First-principles data

## ErNi4Ag (F-43m)
MACE-MPA-0 (machine-learned potential) results
remark: without LO-TO splitting
highest-frequency Γ mode without LO–TO splitting: 277 cm⁻¹